Calculated properties

1. Dy5AuTl4(001) surface (space group P4/mmm): r2SCAN meta-GGA γ_surf 1.15 J/m2
2. Cu2CdSnTe3Se(001) surface (space group Cm): r2SCAN meta-GGA (remark: may be polar) γ_surf 0.57 J/m2
3. Ag2CdSiS4(101) surface (space group Pc): r2SCAN meta-GGA γ_surf 0.41 J/m2
4. Mn5O8(201) surface (space group C2/m): r²SCAN+U (remark: perhaps lowered by a distortion) γ_surf 1.05 J/m2
5. Nb13In3(100) surface (space group Amm2): r2SCAN meta-GGA γ_surf 1.98 J/m2
6. black phosphorus (P) (space group Cmce), (010) surface: r2SCAN meta-GGA γ_surf 0.07 J/m2
7. CaAg2Ga(100) surface (space group Pnma): r2SCAN meta-GGA γ_surf 0.95 J/m2
8. Y10Ta4O25(101) surface (space group Pm): r²SCAN+rVV10 γ_surf 1.75 J/m2
9. Th3N4(01-18) surface (space group R-3m): r2SCAN meta-GGA γ_surf 1.17 J/m2
10. Ni6SiAs(112) surface (space group P4/mmm), spin polarization neglected: r2SCAN meta-GGA γ_surf 1.68 J/m2
11. Sr2Au5Zn5(011) surface (space group Pmmm): r2SCAN meta-GGA γ_surf 0.89 J/m2
12. Nb8Ru(332) surface (space group I4/mmm): r2SCAN meta-GGA γ_surf 2.65 J/m2